F at the symmetric tilt GB in hcp Ru with boundary plane (20-21) and tilt axis [1-210], 1.39 solute atoms per nm² by DFT (r2SCAN) (remark: this method missed its lab check) → minimum segregation energy over all sites, relative to the most stable bulk Ru site (negative if bound) -1.66 eV